Formula & Case & Functional & Remark & Defect charge transition energy (+1/0) above the valence band edge of orthorhombic HfO$_{2}$ [eV] \\
\hline
interstitial H near the interface of orthorhombic HfO2(100) on amorphous SiO2 & 2.8 Å into the amorphous SiO2 from interface 2, bonded to 1 O at charge +1, bonded to 1 Hf + 1 Si at charge -1 & r²SCAN & one site in one model; one charge is only metastable; its depth differs with its charge; the same calculation in HSE06 missed its lab check & 5.37 \\